Computed values

At the AFQMC on cohesion (with the RPA's size correction) level, chalcopyrite CuBS2 shows an E_coh (AFQMC) of 4.42 eV atom⁻¹ and a relative correlation contribution to the cohesive energy of 44 %.
At the HSE06 level, HgZnSe2 in R3m shows a calculated smallest valence-to-conduction band separation at the same k-point of 0.76 eV.
According to r²SCAN, SrTaSO7 in P1 has a site magnetic moment (max.) of 0.56 μB, a saturation magnetic polarisation Js of 0.00 T and a magnetic energy difference ΔE = E_other − EFM (lowest-energy other order) of -5 meV per magnetic atom.
According to the learned potential PET-OMATPES, at its own relaxed structure and not DFT's, Cr2SiBi in Pbcm has a mean atomic volume of the MLFF-optimized structure of 17.77 A^3/atom, a formation energy from a machine learning potential at its own optimized geometries of -0.120 eV atom⁻¹ and a MLIP energy above competing phases (MLIP-relaxed structures) of 130 meV atom⁻¹.
According to r²SCAN, Ti4Cu8Zn3Al in Pm-3m has a heat of formation of -0.23 eV atom⁻¹.
According to r²SCAN, MgHfAl in P4/mmm has a magnetization M of 0.00 μB/atom.
At the r2SCAN+rVV10 level, BiP2O6F in P21/m shows a mean atomic volume of 13.9 A^3/atom.
According to r2SCANh, PbB4O7 in Pmn21 has a calculated smallest valence-to-conduction band separation at the same k-point of 6.26 eV, a calculated fundamental gap including spin–orbit effects of 4.99 eV, a crystallographic density Dx of 5.89 g/cm^3 and a decomposition energy (negative if stable) of -54 meV atom⁻¹. In the lab, PbB4O7 (Pmn21) shows a density of 5.85 g/cm³.